Simulation summary

HSE predicts that the (0001) MoSe₂ surface (P6̄m2, hexagonal) (top layer Se, then Mo, from the bulk band edges) has a valence band maximum below the vacuum level of 5.64 eV.
r²SCAN predicts that the (021̄) InZn₃CuS₅ surface (P1, triclinic) (top layer CuZn₃InS₄, then S, from the bulk band edges) has a valence band maximum below the vacuum level of 5.51 eV.